Task: estimate the MACE-MPA-0 (machine-learned potential) result for orthorhombic Ir3B2 (space group Fdd2).
Answer: mean atomic volume 12 A^3/atom

Task: estimate the r²SCAN result for a (001)-oriented cubic SrPdSi surface (space group P213) (6.5 Å slab).
Answer: work function φ 3.3 eV

Q: What does r2SCAN+D3(BJ)-ATM give for a neutral Cd vacancy (site 7 of 8) in Cd8S6SeTe (space group R3m) (48-atom cell, from the pure elements) (remark: doubtful: it includes the strain energy of another functional's geometry)?
A: The formation energy is 4.2 eV.

Task: estimate the rev-vdW-DF2 result for monoclinic ZrMoTiSe3Te3 (space group Cm).
Answer: formation energy -0.7 eV atom⁻¹

Q: What does r²SCAN give for a (0001)-oriented hexagonal Ti3AsSe3 surface (space group P63/m) (5.3 Å slab)?
A: The electronic density of states near the Fermi level (within about 0.2 eV) is 0.584 states/eV per atom.

Q: What does r2SCAN+SOC give for the point defect Pb_{Mg} (15-fold site) in hexagonal CaMg6Zn6 (space group P6/mmm) (1 of 18 replaced)?
A: The electronic density of states near the Fermi level (within about 0.4 eV) is 0.309 states/eV per atom.

Task: estimate the SevenNet-l3i5 (machine-learned potential) result for Se substituting for Te in Pb7S6Te (space group R-3m) (1 in 4).
Answer: substitution energy E_sub -0.3 eV

Task: estimate the PBEsol result for a (010)-oriented monoclinic TlHClBr surface (space group Cm) (15.0 Å slab).
Answer: EA 2.6 eV

Q: What does BEEF-vdW give for the (11-20) surface of SrGeF6 (space group R-3m) (3.6 Å film)?
A: The VBM depth below vacuum is 9.4 eV.

Task: estimate the rev-vdW-DF2 result for triclinic H4AlInCl10 (space group P1).
Answer: mixing energy relative to H2AlCl5 and H2InCl5 in the P1 structure -0.297 meV per atom

Q: What does r²SCAN give for the neutral point defect Vac_{Se} in tetragonal Fr4TiSe4 (space group I-42m) (36 atoms per supercell)?
A: The average outward movement of the atoms coordinating the defect site is 0.378 Å and the maximum atomic displacement in the host lattice is 0.378 Å.

Task: estimate the optB88-vdW result for Co substituting for In in zinc-blende InP (space group F-43m) (1 in 16) (remark: doubtful).
Answer: total spin moment m_s of the cell 2.086 μB